DFT results

Formula; Symmetry; System; Functional; Remark; Volume change per As atom relative to the pure host [Å³]
Ru; P6₃/mmc; ordered alloy with As on 1 of 16 Ru sites, charge-neutral Ru₁₅As cell with P-6m2 symmetry; r²SCAN; good to about 1 Å³; 1.2